orthorhombic AlB₃N₂P₂ (space group Amm2) | DFT (PBEsol) | average volume per atom 10 Å³/atom
orthorhombic GeBi₂Se₂Te₂ (space group Imm2) | optB88-vdW | average volume per atom 33 Å³/atom